First-principles data

the gas-phase protolysis RhCl(CO)2 + CH3CH2OH → Rh(CH3CH2O)(CO)2 + HCl / ωB97X-D3(BJ) / length of the first reactant's rhodium–chlorine bond undergoing reaction 2.24 Å / Mayer bond order of the first reactant's reacting rhodium–chlorine bond 0.84 / Hirshfeld charge of Rh in the first reactant 0.27 e / internuclear distance of the reacting H–O bond in the second reactant 0.96 Å / second-reactant Mayer bond order for the H–O bond that undergoes reaction 0.98
post-reaction complex for the gas-phase ligand metathesis Rh(C₂H₅)Cl₂ + Zn(C₂H₅)₂ → Rh(C₂H₅)₂Cl + Zn(C₂H₅)Cl, singlet / ωB97X-D3(BJ) / Rh–Cl distance (bond broken in the reaction) 2.54 Å / Mayer bond order of the reaction's scissile Rh–Cl bond 0.41 / Zn–C distance (bond broken in the reaction) 3.25 Å / Mayer bond order of the reaction's scissile Zn–C bond 0.00 / separation of the rhodium and carbon atoms between which the reaction forms a bond 1.98 Å / Mayer bond order of the new Rh–C bond made by the reaction 1.02
RhCl₂ + GeH₃Cl abstraction channel of the gas-phase RhCl₃ + GeH₃ reaction / ωB97X-D3(BJ) (remark: a ground state's spin is unsure) / length of the first reactant's rhodium–chlorine bond undergoing reaction 2.16 Å / Mayer bond order of the first reactant's reacting rhodium–chlorine bond 1.09 / Hirshfeld charge of Rh in the first reactant 0.47 e
the transition state of the gas-phase ligand exchange RhCl3 + GeH4 → RhHCl2 + GeH3Cl, singlet path, step 1 of 2 / ωB97X-D3(BJ) / Rh–Cl distance (bond broken in the reaction) 2.22 Å / Mayer bond order of the reaction's scissile Rh–Cl bond 0.98 / Ge–H distance (bond broken in the reaction) 1.74 Å / Mayer bond order of the reaction's scissile Ge–H bond 0.34 / separation of the rhodium and hydrogen atoms between which the reaction forms a bond 1.59 Å / Mayer bond order of the new Rh–H bond made by the reaction 0.61